Computed values

Calculations on Y substituting for La (next to 1 Bi, 3 Sb and 2 Te) in La6BiSb3Te2 [P-1] (1 in 18) with MACE-MPA-0 (machine-learned potential) yield an energy of substitution of 0.45 eV.